Simulation summary

* Mg2NbRh2 (space group Cmmm): DFT-r2SCAN quadrupole coupling size (Nb) 7.14 MHz, highest NQR line (Nb) 1.18 MHz, field gradient Vzz (Rh) 0.88 ×10²¹ V/m², field gradient's asymmetry (Rh) 0.50
* Ba2Mg3Pd2 (space group C2/m): DFT-r2SCAN quadrupole coupling size (Pd) 118 MHz, highest NQR line (Pd) 31.8 MHz
* RbMnOsO6 (space group P312): DFT-r2SCAN quadrupole coupling size (Mn) 4.30 MHz, highest NQR line (Mn) 1.19 MHz, field gradient Vzz (O) -4.30 ×10²¹ V/m², field gradient's asymmetry (O) 0.92, quadrupole coupling size (O) 2.66 MHz, highest NQR line (O) 0.713 MHz
* F6InKZr (space group P-31c): DFT-r2SCAN quadrupole coupling size (In) 50.7 MHz, highest NQR line (In) 8.46 MHz, field gradient Vzz (Zr) 4.41 ×10²¹ V/m², field gradient's asymmetry (Zr) 0.00, quadrupole coupling size (Zr) 18.8 MHz, highest NQR line (Zr) 5.63 MHz